{"formula": "anhydrous magnesium chloride", "case": "free-standing 2D crystal", "xc": "DFT (PBEsol)", "EA [eV]": 2.16}
{"formula": "HfSSe", "case": "free-standing 2D crystal", "xc": "HSE06@PBE", "EA [eV]": 4.78}
{"formula": "TiSeTe", "case": "sheet", "xc": "DFT (PBE)", "remark": "doubtful", "EA [eV]": 5.13}
{"formula": "Sb4S3SeTe2", "case": "free-standing 2D crystal, uniaxial strain εxx = +1%, x ∥ shortest lattice vector", "xc": "SCAN", "remark": "doubtful", "EA [eV]": 4.58}
{"formula": "ordered W0.5Mo0.5O3", "case": "free-standing 2D crystal, strained +2.4% along both in-plane axes", "xc": "LDA+U", "remark": "doubtful", "EA [eV]": 7.67}
{"formula": "ordered MoSe0.5S1.5", "case": "free-standing 2D crystal", "xc": "DFT (PBE)", "EA [eV]": 3.90}
{"formula": "AsSbSeTe2", "case": "free-standing 2D crystal", "xc": "hybrid DFT (HSE06)", "EA [eV]": 4.25}
{"formula": "vanadium rhenium sulfide VReS4", "case": "free-standing 2D crystal, ε = +4.5% along the shortest lattice translation, zero transverse strain", "xc": "DFT (r2SCAN)", "EA [eV]": 4.99}